DFT results

With r²SCAN, we obtain for a K_Y center in rhombohedral YOF a distance from the K atom to its nearest neighbour, O (charge +2) of 2.48 Å, a displacement of the K atom from the lattice site (charge +2) of 0.06 Å, a distance from the K atom to its nearest neighbour, F (charge +1) of 2.33 Å, a displacement of the K atom from the lattice site (charge +1) of 0.51 Å, a distance from the K atom to its nearest neighbour, F (charge -1) of 2.42 Å and a displacement of the K atom from the lattice site (charge -1) of 0.22 Å.
Calculations on a K_Nb center in B-Nb2O5 (C2/c, monoclinic) with DD-RSH-CAM yield a distance from the K atom to its nearest neighbour, O (charge +4) of 2.41 Å, a displacement of the K atom from the lattice site (charge +4) of 0.65 Å, a distance from the K atom to its nearest neighbour, O (charge -1) of 2.40 Å, a displacement of the K atom from the lattice site (charge -1) of 0.58 Å, a distance from the K atom to its nearest neighbour, O (charge -2) of 2.41 Å and a displacement of the K atom from the lattice site (charge -2) of 0.53 Å.
With r²SCAN, we obtain for a K_i center in MgZnO2 (Pmc21, orthorhombic) (chemically ordered alloy) a distance from the K atom to its nearest neighbour, O (charge +1) of 2.28 Å.
Calculations on a K_i center in HfZrO4 (Cmmm, orthorhombic) with HSE (remark: this charge state isn't settled) yield a distance from the K atom to its nearest neighbour, O (charge +1) of 2.28 Å, a distance from the K atom to its nearest neighbour, O (charge -2) of 2.28 Å and a distance from the K atom to its nearest neighbour, O (charge -3) of 2.28 Å.